We ran PBEsol on the band of the Ge-H stretch of GeH bonded to B and two Ge (one mode per cell) at the reacting site after the step BH3(g) → BH2* + H* (at the two atoms of one dimer (bare Ge and bare Ge)) on bare Ge(001)-2×1 (simulation cell of 2.6 nm²) (remark: other bonds also changed, which the equation doesn't show; the product may have lower forms) and found that its wave number (harmonic) is 1924 cm^-1.
When an O atom (bonded to 4 In; 3.69 Å from the defect) at an O vacancy (charge +2; the missing O was bonded to 4 In; nearest metals In at 2.2 Å, In at 2.6 Å, In at 2.7 Å, In at 3.1 Å and In at 3.6 Å) in amorphous mixed oxide of indium, gallium and zinc in the atomic proportions 3:1:1 is calculated with r2SCAN (remark: such values missed their lab check; a learned potential made the glass), the ¹⁷O quadrupole coupling constant (C_Q) is -1.72 MHz and the quadrupole asymmetry parameter η is 0.87.
We ran HSE06 on nitrogen vacancy near the interface of (0001)-oriented GaN with HfO₂ (3.5 Å deep in GaN from interface 2, the N-polar (000-1) face of GaN in contact with HfO₂, 4-fold Ga coordinated) (remark: one site in one model; this method missed its lab check) and found that its energy of the +3/+1 transition level relative to the valence-band edge of GaN is 0.79 eV, its E_CBM(GaN) − ε(+3/+1) is 2.42 eV, its thermodynamic charge-state transition energy (+3/+1) measured from the valence band top of amorphous HfO₂ is 1.43 eV, its separation between the amorphous HfO₂ conduction-band edge and the +3/+1 trap level, EC − Et is 4.12 eV, its energy of the +1/-1 transition level relative to the valence-band edge of GaN is 3.15 eV and its E_CBM(GaN) − ε(+1/-1) is 0.06 eV.
When the ligand transfer F* + HCOOH → HCOO* + HF, which hands HCOO to a top Zr atom (originally bonded to 6 F) on β-ZrF₄ (100) facet (cell area 1.54 nm²) is calculated with r2SCAN+rVV10 (remark: the saddle may be that of another motion), the oxygen-zirconium distance in the transition-state geometry, for the bond that forms is 1.96 angstrom, the hydrogen-fluorine distance in the transition-state geometry, for the bond that forms is 0.95 angstrom, the H-O separation at the saddle point (bond broken in the reaction) is 2.50 angstrom, the F-Zr separation at the saddle point (bond broken in the reaction) is 2.36 angstrom and the ν_imag of the transition state (lower bound) is 167 cm^-1.
We ran RPBE on r2SCAN geometries on hafnium incorporated on the iridium sublattice in IrAl [Pm-3m, #221] (remark: not checked against measurements; may not be converged with the cell's size) and found that its heat of solution of hafnium (references: bulk Hf and bulk Ir) is 2.67 eV.
We ran RPBE on r2SCAN geometries on lanthanum diffusing by the vacancy mechanism in RuAl [Pm-3m, #221] (substitutional on the Al site, paired with V_Al) (remark: not checked against measurements; a structure wasn't relaxed in its final electronic state; the vacancy wasn't relaxed in its final electronic state; in the lowest pair an atom of Ru has filled the Al vacancy and left its own site empty) and found that its solute–vacancy binding energy (positive = attractive) is 0.97 eV.
We ran HSE06 on V_N + O near the Al₂O₃/GaN(0001) interface (6.2 Å from the Al₂O₃/N-face GaN(000-1) interface (interface 2), on the GaN side) (remark: one site in one model; shallow levels aren't counted) and found that its stable charge state q for EF anywhere in the GaN band gap is 1 e.
We ran RPBE//rev-vdW-DF2 on the reaction Ir(EtCp)(chd)* → Ir(cyclo[C(CHCH3)CHCHCHCH])(chd)* + H* on Ir(211) precovered with 7.7 O per nm² (1.82 nm² cell, chd: 1,3-cyclohexadiene) (remark: an adsorbate's ring lies on the surface, and has nearly left its metal; DFT didn't follow the whole path; the reactant is unbound in this method, so this means little) and found that its transition-state energy relative to the adsorbed reactant is 0.55 eV.
We ran LC-ωPBE-D3(BJ)/SMD//B3LYP-D4 on the Si–H oxidation reaction between SiH₂(OH)-H and H₂O₂ in water (3 additional explicit water molecules, 1 M etchant, stepwise oxidation) (remark: this method missed its lab check; the change with temperature is unreliable) and found that its log10 k (Eyring, per bond, k in s⁻¹, 80 °C, 1 M etchant) is -7.5.
We ran optB86b-vdW on r2SCAN geometries on Rh on N's site in VN [P-6m2] (rich limits set by the pure elements or spontaneous vacancies, ignoring other compounds) (remark: not checked against measurements; may not be converged with the cell's size) and found that its solution energy of Rh under V-rich conditions, relative to bulk Rh is 6.54 eV and its solution energy of Rh under N-rich conditions, relative to bulk Rh is 9.27 eV.
We ran PBEsol on randomly distributed substitutional Pt on Ti sites in TiSi₂ [Fddd, #70] (c = 11.9/100 per lattice site, or 36% relative to Ti sites only) (remark: many defects may have changed form on relaxing; a cell changed shape, which a film might not allow) and found that its volumetric mass density is 6.15 g cm⁻³ and its ΔV/V0 vs. the defect-free crystal with equal site count (uncertainty ≥ 0.5 percentage points) is 2.3 %.
We ran r2SCAN+rVV10 on a single W adatom on Ti-substituted Al(111) (Ti in 1/4 of the top layer) (remark: the added element's arrangement is assumed) and found that its nearest-neighbour distance to Al at the saddle point for the most facile hop is 2.54 angstrom, its height above the topmost atom of the clean surface at the saddle point of the lowest-barrier hop is 1.81 angstrom and its abs(ms) of the adatom from Hirshfeld partitioning, saddle point of the lowest-barrier hop is 3.41 μB.
We ran HISS on arsenic vacancy near the interface of (110)-oriented In₀.₅Ga₀.₅As with Al₂O₃ (0.6 Å into the In0.5Ga0.5As from interface 1, the upper (110) face of In0.5Ga0.5As against Al2O3, at a site bonded to 1 Al + 2 Ga + 1 In, Fermi level at the VBM of In0.5Ga0.5As, against grey As) (remark: one site in one model; includes a wider rearrangement of the stack; not converged with the cell's size; not checked against measurements) and found that its formation energy for a defect charge of -1 is 1.56 eV.
We ran r2SCAN on a Zn atom (bonded to 4 O; 2.70 Å from the defect) at an O vacancy holding two H (charge 0; as two H on metals; the missing O was bonded to 1 In and 2 Zn; nearest metals Zn at 1.9 Å, In at 2.1 Å, Zn at 2.1 Å, Zn at 2.8 Å and Zn at 3.0 Å) in amorphous mixed oxide of indium, gallium and zinc in the atomic proportions 5:1:6 (remark: such values missed their lab check; a learned potential made the glass; includes a lasting rearrangement of the glass) and found that its ⁶⁷Zn NQCC (C_Q) is 33.0 MHz and its quadrupole asymmetry parameter η is 0.40.
We ran r2SCAN on an O atom (bonded to 1 In and 2 Ga; 3.69 Å from the defect) at interstitial H (charge -1; as a hydroxyl; nearest metals Ga at 2.6 Å, In at 2.7 Å, Ga at 2.8 Å, Ga at 2.9 Å and Ga at 3.2 Å) in amorphous ternary oxide containing indium and gallium in a mole ratio of 1 to 5 (remark: not checked against measurements; a learned potential made the glass; metals trap two of the electrons, and in HSE06 such forms are almost never as stable as charge +1; includes a lasting rearrangement of the glass; without the cell's charged background, about 0.2 eV higher per unit of positive charge; with the core hole its sign may differ) and found that its initial-state O 1s core-level shift (CLS) from the mean O binding energy in the defect-free film is 0.12 eV and its initial-state oxygen 1s core-electron binding energy minus that of the same atom without the defect is -0.30 eV.
When a Ga atom (in C2H4Ga; bonded to 2 C, and to 2 O of the surface) of the adsorbed product of the step O-GaEt2* → O-Ga(CH2CH2)* + C2H6 (earlier: GaEt3 binds at O-H and loses Et as C2H6) on α-cristobalite SiO₂ (101) with silanol number αOH = 4.9 nm⁻² (single silanols) (adsorbed at an areal density of 0.61/nm²) is calculated with r2SCAN on r2SCAN+rVV10 geometries (remark: the product may have lower forms), the Bader charge on Ga in the ground state is 1.47 e, the Q_Bader of Ga (final state, incl. core-hole charge) is 1.74 e and the extra electrons in the adsorbate's Bader volumes with the core hole relative to the ground state (overestimate of charge transfer) is 0.28.